{"formula": "stannic oxide", "sg": "P6_222", "xc": "DFT-HSE06", "calculated bandgap [eV]": 3.67, "lab value": "SnO2 (P42/mnm): band gap 3.5 eV (n-type electrode)"}